Simulation summary

Formula & Space group & Method & Remark & Shear modulus (Hill average) [GPa] & Young's modulus (Hill average) [GPa] & Elastic constant C11 [GPa] & Elastic constant C12 [GPa] & Elastic constant C44 [GPa] & Poisson's ratio (Hill average) \\
\hline
strontium titanium manganese oxide (Sr$_2$TiMnO$_6$) & Fm$\bar{3}$m, #225 & SevenNet-0 (machine-learned potential) & not the ground state & 81.54 & 202.4 & 232.3 & 79.41 & 85.15 & 0.241 \\